Calculated properties

According to r²SCAN, Ba2CaCu2ZnO6 [P4/mmm] has a square root of the per-axis mean-square displacement (MSD) of Ba at 298 K of 0.083 Å, a square root of the per-axis mean-square displacement (MSD) of Ca at 298 K of 0.078 Å, a square root of the per-axis mean-square displacement (MSD) of Cu at 298 K of 0.071 Å, a square root of the per-axis mean-square displacement (MSD) of Zn at 298 K of 0.113 Å and a square root of the per-axis mean-square displacement (MSD) of O at 298 K of 0.103 Å.
According to r²SCAN, Sc3C4 [P4/mnc, no. 128] has a square root of the per-axis mean-square displacement (MSD) of Sc at 298 K of 0.064 Å and a square root of the per-axis mean-square displacement (MSD) of C at 298 K of 0.076 Å.
At the r²SCAN+rVV10 level, Sr3AsP [P21/c] shows a square root of the per-axis mean-square displacement (MSD) of Sr at 298 K of 0.112 Å, a square root of the per-axis mean-square displacement (MSD) of As at 298 K of 0.106 Å and a square root of the per-axis mean-square displacement (MSD) of P at 298 K of 0.104 Å.
According to r²SCAN+U, GaCrGeO6 [P42nm, no. 102] has a square root of the per-axis mean-square displacement (MSD) of Ga at 298 K of 0.062 Å, a square root of the per-axis mean-square displacement (MSD) of Cr at 298 K of 0.058 Å, a square root of the per-axis mean-square displacement (MSD) of Ge at 298 K of 0.057 Å and a square root of the per-axis mean-square displacement (MSD) of O at 298 K of 0.066 Å.
According to r²SCAN+rVV10, Y2Te5O13 [P-1, no. 2] has a square root of the per-axis mean-square displacement (MSD) of Y at 298 K of 0.080 Å, a square root of the per-axis mean-square displacement (MSD) of Te at 298 K of 0.084 Å and a square root of the per-axis mean-square displacement (MSD) of O at 298 K of 0.110 Å.
According to r²SCAN, K2Hf3OF12 [R-3m, no. 166] has a square root of the per-axis mean-square displacement (MSD) of K at 298 K of 0.143 Å, a square root of the per-axis mean-square displacement (MSD) of Hf at 298 K of 0.068 Å, a square root of the per-axis mean-square displacement (MSD) of O at 298 K of 0.080 Å and a square root of the per-axis mean-square displacement (MSD) of F at 298 K of 0.103 Å.
According to r²SCAN, FeCoP [Pnma, no. 62] has a square root of the per-axis mean-square displacement (MSD) of Fe at 298 K of 0.067 Å, a square root of the per-axis mean-square displacement (MSD) of Co at 298 K of 0.057 Å and a square root of the per-axis mean-square displacement (MSD) of P at 298 K of 0.060 Å.
At the r²SCAN+rVV10 level, AgGaSiSe4 [I-4, no. 82] shows a square root of the per-axis mean-square displacement (MSD) of Ag at 298 K of 0.149 Å, a square root of the per-axis mean-square displacement (MSD) of Ga at 298 K of 0.111 Å, a square root of the per-axis mean-square displacement (MSD) of Si at 298 K of 0.096 Å and a square root of the per-axis mean-square displacement (MSD) of Se at 298 K of 0.109 Å.
At the r²SCAN+rVV10 level, Ca5SnSe6 [C2/m, no. 12] shows a square root of the per-axis mean-square displacement (MSD) of Ca at 298 K of 0.100 Å, a square root of the per-axis mean-square displacement (MSD) of Sn at 298 K of 0.110 Å and a square root of the per-axis mean-square displacement (MSD) of Se at 298 K of 0.096 Å.
At the r²SCAN+rVV10 level, spinel Dy2CdS4 shows a square root of the per-axis mean-square displacement (MSD) of Dy at 298 K of 0.100 Å, a square root of the per-axis mean-square displacement (MSD) of Cd at 298 K of 0.109 Å and a square root of the per-axis mean-square displacement (MSD) of S at 298 K of 0.100 Å.
At the r²SCAN+rVV10 level, AuS (gold monosulfide) [C2/m, no. 12] shows a square root of the per-axis mean-square displacement (MSD) of Au at 298 K of 0.119 Å and a square root of the per-axis mean-square displacement (MSD) of S at 298 K of 0.116 Å.
According to r²SCAN+U, La2NiO4 [P42/ncm] has a square root of the per-axis mean-square displacement (MSD) of La at 298 K of 0.074 Å, a square root of the per-axis mean-square displacement (MSD) of Ni at 298 K of 0.073 Å and a square root of the per-axis mean-square displacement (MSD) of O at 298 K of 0.096 Å.